With DFT (LDA), we obtain for PbSiCSn (Pmm2) (using the GeSiCSn cell parameters) an electronic DOS in a window of about ±0.2 eV centered on the Fermi energy of 0.260 states/eV per atom.
Calculations on ZrWC2 (P-6m2) (biaxial ε_∥ = +1.2%, (0001) plane) with DFT (r2SCAN) yield an electronic DOS in a window of about ±0.2 eV centered on the Fermi energy of 0.581 states/eV per atom, an average electron speed at the Fermi level of 2.995 10⁵ m/s, an E_strained − E_unstrained of 5.999 meV per atom and an average in-plane stress (tensile positive) of 6.943 GPa.
With DFT (LDA), we obtain for A15 Mo3Ga (Pm-3n) an electronic DOS in a window of about ±0.2 eV centered on the Fermi energy of 0.472 states/eV per atom.
With DFT (r2SCAN), we obtain for Ta3Nb2N5 (Amm2) (+0.5% biaxial strain in the (001) plane) an electronic DOS in a window of about ±0.2 eV centered on the Fermi energy of 0.036 states/eV per atom, an E_strained − E_unstrained of 1.336 meV per atom and an average in-plane stress (tensile positive) of 3.886 GPa.
With DFT-PBEsol, we obtain for Li2MnCoAs2 (P-4m2) (remark: doubtful) an electronic DOS in a window of about ±0.2 eV centered on the Fermi energy of 0.628 states/eV per atom, a spin polarization ratio near the Fermi energy of -7.80 % and a maximum local spin moment of 2.455 Bohr magnetons.
With DFT-PBE, we obtain for dihafnium silicide (I4/mcm) an electronic DOS in a window of about ±0.2 eV centered on the Fermi energy of 0.415 states/eV per atom.
Calculations on Mn2Au3Ni3 (P-4m2) with DFT-PBEsol (remark: doubtful) yield an electronic DOS in a window of about ±0.2 eV centered on the Fermi energy of 0.365 states/eV per atom and a spin polarization ratio near the Fermi energy of 4.28 %.
With vdW-DF-C09, we obtain for NbWC (P3m1) (+0.5% [11-20] uniaxial strain) an electronic DOS in a window of about ±0.2 eV centered on the Fermi energy of 0.364 states/eV per atom, an average electron speed at the Fermi level of 6.280 10⁵ m/s, an E_strained − E_unstrained of 0.438 meV per atom and a uniaxial stress (tension positive) of 2.169 GPa.
Calculations on VNbO4 (Cmmm) with LDA (VWN) yield an electronic DOS in a window of about ±0.2 eV centered on the Fermi energy of 0.599 states/eV per atom, a spin polarization ratio near the Fermi energy of 79.08 % and a maximum local spin moment of 1.302 Bohr magnetons.
Calculations on AgCuNiSn (F-43m) (biaxial ε_∥ = +0.5%, (001) plane) with PW91 yield an electronic DOS in a window of about ±0.2 eV centered on the Fermi energy of 0.414 states/eV per atom, an average electron speed at the Fermi level of 8.071 10⁵ m/s, an E_strained − E_unstrained of 0.104 meV per atom and an average in-plane stress (tensile positive) of 0.235 GPa.
Calculations on HfVCd (I4mm) with DFT (r2SCAN) yield an electronic DOS in a window of about ±0.2 eV centered on the Fermi energy of 0.883 states/eV per atom and an average electron speed at the Fermi level of 2.805 10⁵ m/s.
With DFT-PBEsol, we obtain for Cd3PbS4 (Pm-3m) an electronic DOS in a window of about ±0.2 eV centered on the Fermi energy of 0.144 states/eV per atom, a VRH shear modulus G of 33.55 GPa, a Hill Young's modulus E_H of 87.64 GPa, a Voigt-Reuss-Hill Poisson ratio ν_VRH of 0.306, a longitudinal acoustic velocity (polycrystalline average) of 4.253 km s⁻¹ and a speed of sound (shear waves, polycrystal) of 2.248 km s⁻¹.
With optB88-vdW, we obtain for WPtSe4 (P2/m) (at 1.5 GPa) an electronic DOS in a window of about ±0.2 eV centered on the Fermi energy of 0.548 states/eV per atom.
With DFT-PBE, we obtain for ordered CuTe0.5Se0.5 (P-6m2) (biaxial ε_∥ = -3%, (0001) plane) an electronic DOS in a window of about ±0.2 eV centered on the Fermi energy of 0.592 states/eV per atom, an E_strained − E_unstrained of 9.426 meV per atom and an average in-plane stress (tensile positive) of -2.252 GPa.
With DFT-PBEsol, we obtain for AsRuO3 (R3m) (biaxial ε_∥ = -1.6%, (0001) plane) an electronic DOS in a window of about ±0.2 eV centered on the Fermi energy of 0.622 states/eV per atom, an E_strained − E_unstrained of 4.121 meV per atom and an average in-plane stress (tensile positive) of -3.195 GPa.
With revPBE, we obtain for ordered CdSe0.2Te0.8 (C2/m) an electronic DOS in a window of about ±0.2 eV centered on the Fermi energy of 0.297 states/eV per atom.